DFT results

| crystal | case | functional | result |
|---|---|---|---|
| gaseous GaMe2(hfac) | hfac: hexafluoroacetylacetonato | PBE0-D3(BJ) | Ga-L bond length (L bound through C) 1.941 Å; Ga-L bond length (L bound through O) 1.995 Å; intrinsic atomic orbital (IAO) charge of the central Ga atom 1.02 e; q(Ga) of the central atom from Bader analysis 1.54 e |
| gaseous GaMe(NiPr2)⁺ | singlet, cation of: (diisopropylamido)(methyl)gallium | ωB97X-D3(BJ) | r(Ga-C) (center to ligand) 1.906 Å; distance between Ga and N 1.758 Å; C–Ga–N valence angle 180 ° |
| gaseous Ga(vinyl)Cl2 | - | PBE0-D3(BJ) | Ga-L bond length (L bound through C) 1.915 Å; Ga-L bond length (L bound through Cl) 2.124 Å; intrinsic atomic orbital (IAO) charge of the central Ga atom 0.84 e; q(Ga) of the central atom from Bader analysis 1.50 e |
| gaseous GaMe(NMe3)⁺ | doublet, cation of: methyl(trimethylamine)gallium | ωB97X-D3(BJ) | r(Ga-C) (center to ligand) 1.980 Å; distance between Ga and N 2.090 Å; C–Ga–N valence angle 111 ° |
| transition structure for formation of GaH(CH$_{3}$)$_{2}$ and SiHCl$_{2}$CH$_{3}$ via gas-phase ligand exchange of Ga(CH$_{3}$)$_{3}$ with SiH$_{2}$Cl$_{2}$ | on the singlet potential energy surface | ωB97X-D3(BJ) | breaking Ga–C bond length 2.15 Å; Ga–C Mayer BO (bond being broken) 0.54; breaking Si–H bond length 1.59 Å; Si–H Mayer BO (bond being broken) 0.56; interatomic distance R(Ga-H) of the incipient bond 1.73 Å; Mayer bond order of the developing gallium–hydrogen bond 0.34 |
| gaseous GaMe(NH2)2 | name: diamido(methyl)gallium | ωB97X-D3(BJ) | distance between Ga and C 1.957 Å; r(Ga-N) (center to ligand) 1.823 Å; C–Ga–N valence angle 122 °; angle N-Ga-N 116 ° |
| gaseous [GaMe2(OiPr)]2 | - | PBE0-D3(BJ) | Ga-L bond length (L bound through C) 1.958 Å; Ga-L bond length (L bound through O) 1.961 Å; intrinsic atomic orbital (IAO) charge of the central Ga atom 0.96 e; q(Ga) of the central atom from Bader analysis 1.55 e; M···M distance (M = central atom) 2.978 Å |
| gaseous [GaEt]2 | - | PBE0-D3(BJ) | Ga-L bond length (L bound through C) 2.009 Å; intrinsic atomic orbital (IAO) charge of the central Ga atom 0.29 e; q(Ga) of the central atom from Bader analysis 0.44 e; M···M distance (M = central atom) 2.606 Å |